aluminum nitride (AlN), calcium at the aluminum position neighboring carbon at the nitrogen position, charge -1, spin 1/2, about C3v symmetry, nucleus: Al with 4 N at 1.87 to 1.89 Å, 4.16 Å from the atom with the most spin, mean of 6 alike; HSE06 (remark: the sign means little, as η is near 1); aluminum-27 nuclear quadrupole coupling eQV_zz/h 1.45 MHz; electric field gradient asymmetry parameter 0.97
alpha-Al2O3 (R-3c), Y on Al's site next to a vacancy of Al, charge 0, spin 1/2, about C1 symmetry, nucleus: Al with 6 O at 1.86 to 1.97 Å, part of the defect, 3.64 Å from the atom with the most spin; HSE06 (remark: a lower, rearranged state exists); aluminum-27 nuclear quadrupole coupling eQV_zz/h 5.11 MHz; electric field gradient asymmetry parameter 0.84; integrated spin magnetization in the atom's Voronoi volume 0.000 electrons